cyclo[CCHCH(O)CHCHCH] adsorbed on Mo(321)
functional: RPBE//rev-vdW-DF2
remark: the same calculation in rev-vdW-DF2 missed its lab check
formation energy relative to H2O(g), CH4(g) and H2(g): 6.98 eV

interstitial O in amorphous In-Zn oxide (In:Zn = 2:1), at a site where it rests at charge 0 as a peroxide ion, with O bonded to In at 2.20 Å, In at 2.26 Å, and O bonded to In at 2.18 Å, In at 2.26 Å, In at 2.31 Å, Fermi level at the conduction band minimum, against ½O2
functional: r2SCAN meta-GGA
remark: a learned potential made the glass; not checked against measurements, and a related check on crystals missed; one site in one model
energy of formation for charge state 0: 0.71 eV
energy of formation for charge state -2: 0.14 eV

CH3N(CH2)CH3 adsorbed on Al-terminated Al3Ta(110)
functional: RPBE//rev-vdW-DF2
remark: the same calculation in rev-vdW-DF2 missed its lab check
formation energy relative to CH4(g), NH3(g) and H2(g): 3.16 eV

TiI on the mixed nitrogen/titanium-terminated TiN (100) surface
functional: optB88-vdW//rev-vdW-DF2
remark: the same calculation in rev-vdW-DF2 missed its lab check
formation energy relative to Ti(s), HI(g) and H2(g): -0.81 eV

AlCl4 adsorbed on Al/Ir-terminated IrAl(110)
functional: optB88-vdW//rev-vdW-DF2
remark: the same calculation in rev-vdW-DF2 missed its lab check
formation energy relative to Al(s), HCl(g) and H2(g): -5.93 eV

H interstitial near the Si(110) interface with SiO2, 5.2 Å into the amorphous SiO2 from interface 2, bonded to 1 O at charge +1, bonded to 1 Si at charge -1, Fermi level at the VBM of Si, against H2 molecules
functional: r2SCAN meta-GGA
remark: one site in one model; its depth differs with its charge; not checked against measurements
formation energy for a defect charge of +1: 0.74 eV
formation energy for a defect charge of -1: 2.64 eV

atomic O adsorbed on Al-terminated RuAl(100)
functional: rev-vdW-DF2
remark: this method missed its lab check
E_form using H2O gas and H2 gas as references: -1.11 eV

Cl_O in amorphous Ga-Zn oxide (Ga:Zn = 1:1), O site, originally CN = 4 with r(O–Ga) = 1.92, 1.96 Å and r(O–Zn) = 2.00, 2.21 Å, E_C − E_F = 0, w.r.t. ½Cl2 and ½O2
functional: DD-PBE0
remark: a learned potential made the glass; not checked against measurements; one site in one model
energy of formation for charge state +1: 2.46 eV